DFT results

formula, symmetry, functional, result
CdGeNa₂O₄, I4̄, HSE06 hybrid DFT, ΔH_f -1.7 eV atom⁻¹
La₂S₂Te, Immm, DFT (PBEsol), cell volume per atom 35 Å³ per atom